Calculated properties

tetragonal Ba2Au5Ga (I4mm) was studied in DFT (PBEsol), where its V/N equals 26 A^3/atom.
Within BEEF-vdW, cubic Cs2ThI6 (Fm-3m) is found to have a V/N of 54 A^3/atom.